Simulation summary

Be1 Te4 Zn3 [No. 160] | r2SCAN | average electron effective mass 0.14 mₑ
CaMg3H8 [Immm], at 3 GPa | GLLB-SC | average electron effective mass 0.64 mₑ
Ge1 Hf1 O4 [No. 115] | LDA | average electron effective mass 0.26 mₑ
Al1 O6 Sr2 Ta1 [No. 123], (001) in-plane biaxial strain of +0.5% | SCAN (remark: doubtful) | average electron effective mass 0.43 mₑ
Al2 B2 O7 Sr1 [No. 155] | PBEsol | average electron effective mass 0.54 mₑ
Br2 Cl1 Cs1 Pb1 [No. 123], (100) in-plane biaxial strain of -1.6% | r2SCAN | average electron effective mass 0.23 mₑ
S1 Se1 Zr1 [No. 12], in the unit cell of SnSSe | r²SCAN+rVV10 (remark: doubtful) | average electron effective mass 0.57 mₑ
Hf1 Li8 O6 [No. 148] | SCAN (remark: doubtful) | average electron effective mass 1.54 mₑ
Br10 Cl1 I1 Rb12 [No. 12], at p = 4.5 GPa | AM05 | average electron effective mass 0.30 mₑ
ordered Zr$_{0.5}$Ti$_{0.5}$O$_2$ [No. 65] | PBE (remark: doubtful) | average electron effective mass 0.95 mₑ
cubic LaAlO$_3$ | SCAN | average electron effective mass 0.55 mₑ
Na4Br3Cl [Pm-3m], +1% biaxial strain in the (001) plane | LDA | average electron effective mass 0.31 mₑ
La1 Lu1 O6 Sc2 [No. 121] | PBEsol | average electron effective mass 1.22 mₑ
Sn2Pt2S7Se [Cm], +3% uniaxial strain along [100] | r²SCAN+D3(BJ) | average electron effective mass 0.58 mₑ
ordered SnSe$_{0.5}$Te$_{0.5}$, atomically thin sheet | r2SCAN (remark: doubtful: the k-points may have missed a band edge, or a crossing of bands) | average electron effective mass 0.11 mₑ
Bi2 Ge1 Mn1 Te5 [No. 156] | r2SCAN (remark: doubtful) | average electron effective mass 0.20 mₑ
ordered Ga$_{0.5}$Al$_{0.5}$P [No. 26], [001] axis strained uniaxially by +2.4% | r2SCAN | average electron effective mass 0.28 mₑ
Cd1 O4 Sn3 [No. 99] | LDA | average electron effective mass 0.93 mₑ
ScAlO3 [Imma] | LDA | average electron effective mass 1.61 mₑ
Li8 Mn1 O6 [No. 148], at p = 2.5 GPa | LDA (remark: doubtful) | average electron effective mass 4.07 mₑ
InGa2Al2P5 [Cm], on the lattice of InGa2Al2As5 | r2SCAN | average electron effective mass 0.12 mₑ
Al2AsSb [P3m1] | r2SCAN | average electron effective mass 0.13 mₑ
Ga1 Se1, atomically thin sheet, uniaxial ε = +1.5% along the shortest lattice translation | PBEsol | average electron effective mass 0.15 mₑ
In3AlGa2P6 [P31m], +2% biaxial strain in the (0001) plane, other dimensions held | PBEsol | average electron effective mass 0.12 mₑ
In1 Li1 O8 W2 [No. 3] | r2SCAN (remark: doubtful) | average electron effective mass 2.30 mₑ
O4 Ru1 [No. 15], (100) in-plane biaxial strain of +1.5% | LDA (remark: doubtful: the result may have an error that comes from the set-up or the analysis) | average electron effective mass 1.82 mₑ
Ag1 Li3 Se2 [No. 166] | LAK | average electron effective mass 0.49 mₑ
Ca2 O6 Sn1 Ti1 [No. 123], at p = 6 GPa | PBEsol | average electron effective mass 0.62 mₑ
Ga2 In1 P3 [No. 36], uniaxial [100] strain of +2%, laterally clamped | PBE | average electron effective mass 0.08 mₑ
O3 Sc1 Y1 [No. 156], at p = 10 GPa | PBEsol | average electron effective mass 0.96 mₑ
ordered AlP$_{0.4}$As$_{0.6}$ [No. 160], (0001) in-plane biaxial strain of -1% | PBE+D3(BJ) | average electron effective mass 0.34 mₑ
Al2 O3 [No. 58], at p = 8 GPa | PBE | average electron effective mass 0.40 mₑ